First-principles data

crystal  symmetry  theory  result  experiment
AgErS₂  I4₁md  DFT-r2SCAN  energy of formation -1.55 eV/atom  -
Mn₂TiO₅  P-1  r²SCAN+U  volume 10.6 Å³/atom  -
Li₂VO₃Cl  C2/m  r²SCAN+rVV10  energy of formation -2.40 eV/atom  -
KSnP  P6₃mc  DD-r²SCANH with spin-orbit coupling  theoretical band gap 1.75 eV  -
alpha-NaVO3  C2/c  DFT-r2SCAN  density 2.92 g/cm³; energy above competing phases -63 meV/atom; cohesive energy 5.36 eV/atom  density 2.91 g/cm³ (α, monoclinic, single crystal, directly measured)
Pb3Zn3V2TeO14  P321  r²SCAN+rVV10  density 6.42 g/cm³; energy above competing phases -8 meV/atom; cohesive energy 4.76 eV/atom  density 6.343 g/cm³ (trigonal, X-ray density)
AgAuS2  P42/mmc  the learned potential PET-MAD, at its own relaxed structure and not DFT's  volume in a learned potential, at its own relaxed structure 21.93 Å³ per atom; formation energy in a learned potential, at its own relaxed structures -0.077 eV per atom; energy above rivals in a learned potential, at its own relaxed structures 39 meV per atom  -
NiFeS₂  Pccm  r²SCAN+rVV10  net moment 0.00 μB/atom  -
RbBaNiO₃  C2/m  r²SCAN+U  theoretical least direct gap 1.97 eV  -
LiSiBO₄  P1  the Bethe-Salpeter equation (on r²SCAN's bands)  binding energy of the lowest singlet exciton by the Bethe-Salpeter equation 1.047 eV; separation of the lowest singlet from the first that isn't dark 0.000 meV; height of the lowest singlet exciton above the lowest triplet 133.6 meV  -
LiMg₆GaO₈  Fm-3m  DFT-HSE06  net moment 0.00 μB/atom  -
Sr₃Fe₂O₅(OH)₂·2H₂O  C2  r²SCAN+rVV10  theoretical band gap 1.72 eV  -